Calculated properties

HSE run on Ga5GeHf6Ta4 (C2/m), small pair separation (remark: doubtful: it includes the strain energy of another functional's geometry) finished: interaction energy of the pair (negative for attraction) = 0.041 eV
r²SCAN run on In6ReSe7 (P1), middle dopant–dopant configuration (remark: doubtful: it includes the strain energy of another functional's geometry) finished: interaction energy of the pair (negative for attraction) = -0.248 eV
r2SCAN+D3(BJ)-ATM run on FO15Si2Zr6 (Cm), well-separated dopants (remark: doubtful: the reference from which the result counts may be unsound) finished: interaction energy of the pair (negative for attraction) = -0.938 eV
HSE run on Al5GeIn2Sb6 (P1), well-separated dopants (remark: doubtful: it includes the strain energy of another functional's geometry) finished: interaction energy of the pair (negative for attraction) = 0.158 eV